DFT results

Compound & Case & Functional & Remark & Result \\
\hline
alpha-quartz GeO2 & nearest-neighbor Hf_Ge–P_Ge pair, q = +1 & r²SCAN & such values missed their lab check & initial-state Ge 2p BE shift vs. pristine bulk (one atom, 4.6 Å from defect center) 0.92 eV; initial-state O 1s BE shift vs. pristine bulk (one atom, 4.6 Å from defect center) 0.63 eV \\
diamond-cubic Ge & nearest-neighbor C_Ge–S_Ge pair, at the experimental lattice parameters, charge state 0 & r²SCAN & such values missed their lab check; one k-point can split like atoms by about 0.3 eV & initial-state Ge 2p core-level binding-energy shift relative to the perfect crystal, averaged over 3 atoms 2.7 Å from the defect center -0.07 eV; initial-state Ge 2p core-level binding-energy shift relative to the perfect crystal, averaged over 3 atoms 3.3 Å from the defect center 0.67 eV; initial-state Ge 2p core-level binding-energy shift relative to the perfect crystal, averaged over 2 atoms 4.0 Å from the defect center 0.02 eV; initial-state Ge 2p core-level binding-energy shift relative to the perfect crystal, averaged over 3 atoms 4.9 Å from the defect center -0.25 eV; initial-state Ge 2p core-level binding-energy shift relative to the perfect crystal, averaged over 3 atoms 5.3 Å from the defect center 0.06 eV; initial-state Ge 2p core-level binding-energy shift relative to the perfect crystal, averaged over 2 atoms 5.6 Å from the defect center -0.14 eV \\